First-principles data

PET-OMAD-S (machine-learned potential) gives PbSn2ZnS4 in P2/m a min. optical phonon freq. at Γ (imag. as negative) of -89.59 cm⁻¹.

DFT-PBEsol gives BaCuTeO6 in P312 an E$_{f}$ of -1.4 eV per atom.

DFT-HSE06 predicts that Y$_{4}$Pt$_{3}$Ga in Pmm2 has a N(E) within ~0.2 eV of E$_{F}$ of 0.589 states/eV per atom.

DFT (LDA) predicts that SnPbSi$_{4}$CGe$_{5}$ in R3 has a N(E) within ~0.4 eV of E$_{F}$ of 0.186 states/eV per atom.

DFT-PBEsol predicts that UPt$_{4}$B in P6/mmm ((11$\bar{2}$0) plane strained biaxially by +1%) has a unit cell dimension a of 5.379 Å, a unit cell dimension c of 7.733 Å, a density ρ of 17.81 g cm⁻³, a ⟨d$_{NN}$⟩ of 2.440 Å, a min. Pt–1NN distance of 2.197 Å and a longest center-to-vertex distance in the Pt coordination polyhedron of 3.126 Å.

DFT-r2SCAN gives KBiZr2O6 in R3 a volume per atom of 14 A^3/atom.

evGW0@r2SCAN gives Sc$_{2}$In$_{2}$As$_{3}$F$_{3}$ in C2 a theoretical min. direct gap of 1.053 eV and a median optical transition energy of 3.644 eV.

DFT-r2SCAN predicts that Mn$_{2}$Fe$_{2}$Pt$_{4}$Ni$_{5}$ in Cm has a N(E) within ~0.4 eV of E$_{F}$ of 0.579 states/eV per atom, a spin polarization near the Fermi level of -42.95 % and a maximum local spin moment of 3.818 Bohr magnetons.

DFT-HSE06 predicts that NaLiTlPO4 in I-4 has a theoretical band-gap energy of 4.8 eV.

PET-MAD-S 1.6 (machine-learned potential) gives Li$_{2}$InBS$_{4}$ in Ama2 a volume per atom of 19 A^3/atom.

DFT-r2SCAN predicts that CuSb in P21/m (at 4 GPa) has a volume per atom of 18 A^3/atom.

DFT-PBEsol predicts that Mn2PtNiN in P4/mmm (at 10 GPa) has a volume per atom of 11 A^3/atom.

DFT-PBEsol gives Pt2Cu7 in Immm a N(E) within ~0.2 eV of E$_{F}$ of 0.469 states/eV per atom, an arithmetic mean of the Voigt and Reuss shear moduli of 60.20 GPa, a Young's modulus (Voigt–Reuss–Hill average) of 163.3 GPa, a Voigt-Reuss-Hill Poisson ratio ν$_{VRH}$ of 0.357, a polycrystalline P-wave velocity of 4.642 km s⁻¹ and a speed of sound (shear waves, polycrystal) of 2.192 km s⁻¹.

OFR2 gives Co$_{2}$Ni$_{7}$ in P$\bar{3}$1m a total magnetic moment per atom of 0.9 Bohr magnetons per atom.

DFT-HSE06 gives Sr4PBiSe in I4mm a density ρ of 4.248 g cm⁻³, a ⟨d$_{NN}$⟩ of 2.970 Å, a unit cell dimension a of 5.575 Å, a unit cell dimension c of 16.84 Å and a mean bond length between the Se site and its 5 nearest neighbours of 2.866 Å.

DFT-HSE06 predicts that TaPt in Pmma has a theoretical band-gap energy of 0.0 eV. As measured, TaPt (phase not stated) has a band gap of 0 eV (a metal, no gap).

MACE-MPA-0 (machine-learned potential) gives HfCuIr$_{2}$Co$_{2}$Al$_{2}$ in P$\bar{4}$m2 a B$_{0}$ of 201 GPa.

DFT-HSE06 gives Pt$_{5}$Al$_{6}$ in Immm a N(E) within ~0.4 eV of E$_{F}$ of 0.261 states/eV per atom.

RS-DDH predicts that Si2H2Cl4 in P21/c (+0.5% uniaxial strain along [001]) has a theoretical band-gap energy of 7.5 eV.

DFT-PBEsol gives ScPd2Cd in Fm-3m a volume per atom of 17 A^3/atom.

DFT-HSE06 gives TiN (titanium mononitride) in I4/mmm a N(E) within ~0.4 eV of E$_{F}$ of 0.314 states/eV per atom.

PET-OMAD-S+D3(BJ) (machine-learned potential) predicts that Cd$_{6}$HgS$_{7}$ in R3m has a volume per atom of 24 A^3/atom.

DFT-r2SCAN predicts that Cs$_{2}$KZrOF$_{5}$ in I4mm has a volume per atom of 20 A^3/atom.

DFT-PBEsol predicts that RuPd$_{3}$Ge$_{4}$ in Pm has an E$_{f}$ of -0.5 eV per atom.